Calculations on the Al-O pair (Al_Si–O_i) in 4H-SiC (4H polytype, +1 charge state, Si site with 4 C neighbors at 1.88–1.89 Å and C site with 4 Si neighbors at 1.88–1.90 Å) with DFT (r2SCAN) yield a Bader charge of one C atom 1.8 Å from the defect center of -0.58 e, a mean Bader charge per atom for 2 C atoms lying 2.2 Å from the defect center of -2.77 e, a Bader charge of one Si atom 2.5 Å from the defect center of 2.82 e, a Bader charge of one C atom 2.6 Å from the defect center of -2.70 e, a Bader charge of one C atom 2.7 Å from the defect center of -2.72 e and a Bader charge of one Si atom 2.9 Å from the defect center of 2.74 e.

Calculations on the aqueous conversion of [WCl2(OH)3(H2O)]⁻ (octahedral, triplet) to [WOCl2(OH)(H2O)]⁻ (trigonal bipyramidal, singlet) (water gained or lost referenced to the liquid) with LC-ωPBE-D3(BJ)/SMD//B3LYP-D4 with no outer waters (remark: not checked against measurements) yield a standard-state Gibbs free energy change (25 °C) of 64.1 kJ mol⁻¹.

Calculations on a substitutional Ru impurity at the Zn site (Ru_Zn) in O1 Zn1 (μ_i = μ_i(pure element) for every species) with rev-vdW-DF2 with HSE06 band edges (remark: not checked against measurements) yield a formation energy with the Fermi level at midgap of 2.97 eV and a most stable charge state with the Fermi level at midgap of 2 e.

With HSE06 + transition-state theory with a kT/h prefactor, we obtain for near-interface trivalent silicon (two Si back bonds, one O back bond), Al2O3 on Si(001) (0.6 Å into the Si from interface 1, the upper (001) face of Si against Al2O3, total charge 0, reaction: Si-H + NH3 → Si-NH2 + H2) (remark: one path at one site in one model; the bonds that change differ from those named; the products have a lower arrangement; not checked against measurements) a log10 of the reverse-reaction rate per second with zero-point vibrational energy correction, 125 °C of 6.1 and a log10 of the reverse-reaction rate per second with zero-point vibrational energy correction, 400 °C of 9.1.